[PET-OMAD-S (machine-learned potential)] AlGaB2N4 in R3m, No. 160: bulk modulus = 249 GPa
[DFT-PBEsol] Zn2Mg4S3Se3 in P3m1, No. 156: bulk modulus = 57 GPa
[EAM (force field)] Cu2Ti in P6/mmm, No. 191: bulk modulus = 103 GPa
[DFT-PBEsol] Ag3Na3Sb2 in R-3m, No. 166: bulk modulus = 30 GPa
[SevenNet-l3i5 (machine-learned potential)] Ag3PdN in Pm-3m, No. 221: bulk modulus = 147 GPa
[DFT-PBEsol] Ga3ZrHf5N3 in Cm, No. 8: bulk modulus = 165 GPa
[PET-OMAD-S (machine-learned potential)] AuLaMgP2 in P3m1, No. 156: bulk modulus = 81 GPa
[PET-OMat-S (machine-learned potential)] CuSrBaAs2 in Cmc2_1, No. 36 (remark: doubtful: it relaxed to a cell whose proportions differ from the given one's by over 8%): bulk modulus = 34 GPa
[PET-OMAD-S (machine-learned potential)] Zn3Hf in Pm-3m, No. 221: bulk modulus = 76 GPa
[DFT-PBEsol] ZrHf3C2S2 in P3m1, No. 156: bulk modulus = 188 GPa
[DFT-r2SCAN] Zr2N2O in I4/mmm, No. 139: bulk modulus = 157 GPa
[DFT-PBEsol] SnRbP in R3m, No. 160: bulk modulus = 31 GPa
[DFT-PBEsol] IrCuSrGe2 in I-4m2, No. 119: bulk modulus = 91 GPa
[PET-OMat-S (machine-learned potential)] SnNiCu in P4_2/mmc, No. 131: bulk modulus = 110 GPa
[DFT-PBEsol] KCsMg2As2 in P4mm: bulk modulus = 22 GPa
[MACE-MPA-0 (machine-learned potential)] Zr4CO3 in P2/m, No. 10 (remark: doubtful: it relaxed to a cell whose proportions differ from the given one's by over 8%): bulk modulus = 204 GPa
[DFT-PBEsol] MoMgSe4 in P2/c, No. 13: bulk modulus = 53 GPa
[PET-OMat-S (machine-learned potential)] PtIn4 in Pm-3m: bulk modulus = 47 GPa
[DFT-PBEsol] LaTi2Ga4 in I4/mmm: bulk modulus = 95 GPa
[PET-MAD-S 1.6 (machine-learned potential)] AlGaNP in Pmc2_1, No. 26: bulk modulus = 126 GPa
[PET-MAD-S 1.6+D3(BJ) (machine-learned potential)] AlNaP2Se4S2 in P1, No. 1: bulk modulus = 28 GPa
[PET-OMAD-S (machine-learned potential)] CsRbMg2Sb2 in P4mm: bulk modulus = 20 GPa
[DFT-PBEsol] CuAuBa2 in P4/mmm, No. 123: bulk modulus = 33 GPa
[DFT-PBEsol] ZnNiY2 in Amm2, No. 38: bulk modulus = 71 GPa